Calculated properties

Formula & Space group & System & Method & Electron affinity χ [eV] \\
\hline
BP & P6$_3$/mmc & ultrathin sheet, 5 layers & rev-vdW-DF2 & 5.29 \\